DFT results

Compound  Space group  Case  Functional  ⟨dNN⟩ [Å]  Slab thickness d between the centres of the outermost atoms [Å]  Minimum distance between any two atoms [Å]
TaNiAl₂  #119  (100) slab, 7.5 Å film  DFT-LDA  2.485  6.080  2.384
ZrNbP  #62  (001) slab, 4.1 Å film  DFT (PBEsol)  2.539  2.512  2.498
Ba2TiNbS6  P-3m1  (10-10) surface, 11.7 Å film  DFT (PBEsol)  2.552  9.861  2.375
InGa₂SbAs₂  #156  (11-20) slab, 6.4 Å film  DFT (PBE)  2.554  4.940  2.467